First-principles data

With PET-OMAD-S+D3(BJ) (machine-learned potential), we obtain for CdZn3Se2Te2 [#35] an enthalpy of formation of -0.4 eV atom⁻¹.